First-principles data

Crystal & Space group & Case & Method & Remark & Result \\
\hline
orthorhombic PdBaS$_{2}$ & Cmcm, orthorhombic & - & r²SCAN, from the elastic constants & - & longitudinal sound velocity v$_{l}$ (polycrystalline average) 3.77 km/s; polycrystalline transverse sound velocity 1.96 km/s; Debye temperature (T$_{D}$) derived from the elastic tensor 217 K \\
monoclinic ZrCu$_{2}$Tl$_{2}$Te$_{4}$(40$\bar{3}$) slab & C2/m, monoclinic & - & r²SCAN+rVV10 & - & surface energy σ 0.35 J/m^2 \\
stannite-type SnCdCu$_{2}$Te$_{4}$ & - & - & r²SCAN, harmonic & - & highest r2SCAN phonon frequency 192 cm^-1; lowest phonon frequency at cell-doubling wave vectors from r2SCAN (negative values denote imaginary modes) 34 cm^-1; high-to-low edge ratio of the lowest-lying vibrational band gap at the r2SCAN level (1 if no gap opens) 1.06; 1D u$_{rms}$(Sn) at 0 K (r2SCAN) 0.0401 Å; Sn phonon band center from r2SCAN 127 cm^-1; ⟨F⟩_Sn (r²SCAN) 139 N/m \\
Al6IrO12 & R-3 & temperature: 300, mass of: Al, mass: 114.8 & Boltzmann equation in r²SCAN, with Al's mass set to 114.8 & without scattering by spins & Tr(κ$_{ph}$)/3 at T = 300 K from the phonon Boltzmann equation at the r2SCAN level, with one atomic species assigned a different mass 8.17 W m-1 K-1; phonon thermal conductivity κ$_{ph}$ in the highest-κ direction at 300 K, from the Boltzmann equation with r2SCAN and a modified mass for one element 8.30 W m-1 K-1; lowest directional κ$_{L}$ at 300 K (r2SCAN, phonon BTE, mass of one element altered) 8.10 W m-1 K-1; r2SCAN-BTE phonon thermal conductivity anisotropy factor (highest/lowest direction) at 300 K after changing the atomic mass of one element 1.02; κ$_{lat}$ (avg., isotopically pure, 300 K, r2SCAN-BTE, mass of one element modified) 8.17 W m-1 K-1; κ$_{L}$ along a at 300 K (BTE, r2SCAN, one element's mass modified) 8.10 W m-1 K-1 \\
orthorhombic NbTiB(111) slab & Cmcm, orthorhombic & - & r2SCAN & - & surface energy σ 2.52 J/m^2 \\
orthorhombic GaMg$_{2}$AgTe$_{4}$(010) slab & Pmn2$_{1}$, orthorhombic & - & r²SCAN+rVV10 & - & surface energy σ 0.39 J/m^2 \\
tetragonal Ga$_{2}$Ti$_{6}$N(112) slab & P4/mmm, tetragonal & - & r2SCAN & - & surface energy σ 2.00 J/m^2 \\
orthorhombic HgAgTeCl & Pbam, orthorhombic & - & perturbation theory (r²SCAN) & - & ε$_{∞}$ (AMSET input) 6.8 \\